crystal, system, method, remark, quadrupole coupling C_Q of ¹⁷O [MHz]
low-density a-InGaZnO4 (ρ = 5.53 g/cm³), "O atom (bonded to 4 In; 3.77 Å from the defect) at an O vacancy (charge +2; the missing O was bonded to 1 In, 2 Ga and 1 Zn; nearest metals Ga at 2.1 Å, Ga at 2.2 Å, In at 2.5 Å, Zn at 2.8 Å and Ga at 3.7 Å)", LAK on r2SCAN geometries, such values missed their lab check; a learned potential made the glass, -0.94